Computed values

crystal & space group & case & theory & remark & result \\
\hline
gallium zinc oxide (amorphous, 2 Ga per 1 Zn) & - & O atom (neighbours Ga at 1.86 Å (which has 4 O), Ga at 1.88 Å (4 O), Zn at 1.95 Å (4 O); 2.94 Å from the defect) at an O vacancy (charge +2; the missing O was bonded to 2 Ga and 1 Zn; nearest metals Ga at 2.3 Å, Ga at 2.5 Å, Ga at 2.6 Å, Zn at 3.1 Å and Ga at 3.4 Å) & LAK with a full core hole on r2SCAN geometries & such values missed their lab check; a learned potential made the glass & change in oxygen K-edge X-ray absorption onset energy from that of the same atom without the defect 0.01 eV; O K-edge XANES centroid shift (same atom, with defect minus without) 0.20 eV \\
beta-Si3N4 & P63/m & Tc on Si's site, charge +1, spin 1, about Cs symmetry, nucleus: N with 2 Si at 1.76 Å and 1 Tc at 1.92 Å, 1.92 Å from the atom with the most spin & PBEsol on HSE06 geometries & - & isotropic ¹⁴N hfcc -1.47 MHz; ¹⁴N dipolar HFCC A$_{dip}$ (A∥ = A$_{iso}$ + 2A_dip) 2.85 MHz; ¹⁴N NQCC -1.21 MHz; N↑ − N↓ in the atom's Voronoi cell 0.158 electrons \\
low-cristobalite SiO$_{2}$(101) carrying 4.9 single (Q³) SiOH groups per 100 Å² & - & reaction O-H* + Si(OMe)4 → O-Si(OMe)3* + MeOH (first ligand exchange), slab area 1.63 nm² per cell & transition-state theory on r2SCAN+rVV10 & this method missed its lab check on barriers; a higher saddle may lie on the way & log10(k$_{f}$/s⁻¹) at 100 °C starting from the adsorbed pre-reaction complex -1.1; log10(k$_{f}$/s⁻¹) at 200 °C starting from the adsorbed pre-reaction complex 1.5; log10(k$_{f}$/s⁻¹) at 300 °C starting from the adsorbed pre-reaction complex 3.3; log10(k$_{f}$/s⁻¹) at 400 °C starting from the adsorbed pre-reaction complex 4.5 \\
transition state of the gas-phase ligand exchange Rh(hfac)(CO)2 + BH3 → RhH(CO)2 + BH2OC(CF3)(CHC(CF3)(O)) & - & singlet path, step 2 of 2; hfac: hexafluoroacetylacetonate & ωB97X-D3(BJ) & - & modulus of the imaginary frequency ω‡ 249 cm^-1; r(Rh–B) for the extra bond linking the two reactants 2.29 Å; Rh-B Mayer bond order (extra bond between the reactants) 0.51; Hirshfeld charge of the first reactant fragment 0.18 e \\
clean copper (100) surface & - & ordered monolayer of the phosphonic acid C12H24F3O3P (R-PO(OH)2 → RPO3H* + ½ H2, R = 12,12,12-trifluorododecyl), molecular coverage 3.16 nm⁻², 1 per periodic cell & rev-vdW-DF2 & this kind of calculation missed its lab check; such tilts were far too large & chain tilt θ$_{t}$ away from the perpendicular to the surface 55 degrees \\
titanium disilicide & Cmcm, no. 63 & Co$_\text{Si}$, lowest-energy inequivalent site, rich limits bounded by the elemental phases or spontaneous vacancy formation, competing compounds not considered & r2SCAN & not checked against measurements & defect formation energy of dissolved Co, Ti-rich chemical potentials, bulk Co reference -0.67 eV; defect formation energy of dissolved Co, Si-rich chemical potentials, bulk Co reference 0.03 eV \\
gaseous TeEtF & - & name: ethylfluorotellurium & binary-encounter-Bethe (BEB) theory on G0W0 levels//ωB97X-D3(BJ) & this method missed its lab check & peak total electron-impact ionisation cross-section 12.1 Å² \\
gaseous Sn(OEt)3 & - & name: triethoxotin & ωB97M-V//ωB97X-D3(BJ) & not checked against measurements & adiabatic ionization potential 7.23 eV \\